First-principles data

Compound, Space group, System, Method, Result
trigonal Co2TaSbO6, #147, -, r²SCAN+U+rVV10, maximum magnetic moment on an individual atom 2.59 Bohr magnetons; magnetic polarization J 0.00 T; FM stabilisation energy against the most favourable competing order -3 meV per magnetic atom
hexagonal Sr2CuAsTe, #194, neutral tellurium vacancy, r²SCAN+rVV10, vacancy-induced change in total magnetic moment 0.00 Bohr magnetons